Computed values

a parallel bilayer of Bi2Se3 on InSe in AbbA CaBcA stacking, sites lettered from the bottom, anions in capitals, strained to a common lattice by optB86b-vdW (remark: not checked against measurements; sensitive to the choice of valence shells) → energy relative to AbbA BcAbC stacking -4.12 meV per unit cell, spacing of the atomic planes bounding the van der Waals gap 2.885 Å